Simulation summary

## Ti6CN5 (space group P2/m)
GGA-PBEsol results
average volume per atom: 9 A^3/atom

## Tl3SbCl6 (space group Fm-3m), 6 GPa
PET-OMat-S (machine-learned potential) results
average volume per atom: 30 A^3/atom

## ZrTiN2 (space group P-6m2)
GGA-PBEsol results
average volume per atom: 11 A^3/atom

## BiAlMg10 (space group C2)
PBE+D3(BJ) results
average volume per atom: 22 A^3/atom